According to PBEsol, TiNbAl₂ (space group P4/mmm, #123) (1 + 1 superlattice) has an elastic constant C33 of 200.3 GPa, an elastic constant C44 of 119.7 GPa, a Poisson's ratio (Hill average) of 0.289, a longitudinal speed of sound in a polycrystal of 6.717 km/s, a transverse speed of sound in a polycrystal of 3.659 km/s and an elastic Debye temperature of 481.5 K.